{"compound": "Ag2GaAlTe4", "space_group": "I-4", "method": "DD-r2SCANH with spin-orbit coupling", "excess of the least direct gap over the band gap by DD-r2SCANH [eV]": 0.00}
{"compound": "Mg₂SeS", "space_group": "P4̄m2, no. 115", "method": "DD-r2SCANH with spin-orbit coupling", "excess of the least direct gap over the band gap by DD-r2SCANH [eV]": 0.00}
{"compound": "VCu₃Se₄", "space_group": "P4̄3m, no. 215", "method": "DD-r2SCANH with spin-orbit coupling", "excess of the least direct gap over the band gap by DD-r2SCANH [eV]": 0.36}
{"compound": "monazite LaPO₄", "method": "DD-r2SCANH with spin-orbit coupling", "excess of the least direct gap over the band gap by DD-r2SCANH [eV]": 0.11}